Computed values

| Formula | Space group | Functional | M$_{tot}$ (excl. Pr 4f) [μB per formula unit] |
|---|---|---|---|
| praseodymium europium copper sulfide PrEuCuS$_3$ | Pnma | DFT (r2SCAN) | 0.00 |